Calculated properties

ordered Hf0.5Ti0.5GeO4 (Immm) by DFT (r2SCAN) => reciprocal of the direction-averaged inverse hole effective mass 1.749 m_e
GeSi2O6 (C222), on the lattice of SnSi2O6 by DFT (PBEsol) (remark: doubtful) => reciprocal of the direction-averaged inverse hole effective mass 3.073 m_e
ordered In0.5GaAl0.5O3 (R3) by PBE+D3 (remark: doubtful) => reciprocal of the direction-averaged inverse hole effective mass 1.520 m_e
LaTaO4 (P-4m2) by DFT (r2SCAN) => reciprocal of the direction-averaged inverse hole effective mass 4.707 m_e
LaYO3 (P3m1), +1.5% uniaxial strain along [0001], other dimensions held by SCAN => reciprocal of the direction-averaged inverse hole effective mass 1.201 m_e, strain energy Es 1.301 meV/atom, uniaxial stress (tension positive) 2.282 GPa
HfSiO4 (P6_3mc) by DFT (r2SCAN) (remark: doubtful) => reciprocal of the direction-averaged inverse hole effective mass 2.172 m_e
In5Cl9 (R-3c), -1.2% (0001) biaxial strain by LAK (remark: doubtful) => reciprocal of the direction-averaged inverse hole effective mass 2.055 m_e
LaBiAl2O6 (R32), +1.5% biaxial strain in (0001), no Poisson relaxation by DFT (PBE) => reciprocal of the direction-averaged inverse hole effective mass 1.831 m_e, strain energy Es 6.380 meV/atom, direction-averaged in-plane stress σip (positive for tension) 6.362 GPa
ordered Mg2Ge0.5Si0.5O4 (P3m1) by DFT (PBE) => reciprocal of the direction-averaged inverse hole effective mass 3.463 m_e
CsPbF3 (Pm-3m), same cell size and shape as CsCaF3 by RPBE+D3 (remark: doubtful) => reciprocal of the direction-averaged inverse hole effective mass 0.210 m_e
YNbO4 (Cmmm), at 12 GPa by DFT (r2SCAN) => reciprocal of the direction-averaged inverse hole effective mass 2.086 m_e
B2NP (R3m) by MS2 => reciprocal of the direction-averaged inverse hole effective mass 0.329 m_e